First-principles data

compound, system, method, remark, "Fe 2p3/2 core-level binding energy (CLBE, from the surface's pre-adsorption vacuum level, aligned to one measured peak) [eV]"
(101) face of alpha-cristobalite SiO2 carrying 4.9 hydroxyls per square nanometre as single silanols, "Fe atom (in FeHS; bonded to S, and to 2 O of the surface) of the adsorbed product of the step O-Fe(C5H5)* + H2S → O-Fe(SH)* + CpH (earlier: FeCp2 binds at O-H and loses Cp as CpH), coverage 0.61 per nm²", HSE06 ΔSCF on r2SCAN+rVV10 geometries, "its lab check passed, but had no case like this; its calibration, in a metal, may not carry over; the product may have lower forms; less sure, as electrons probably drifted into a level that the hole pulls down; about the mean of a spin-split line; functionals disagree widely; less sure for a transition metal in a compound", 716.46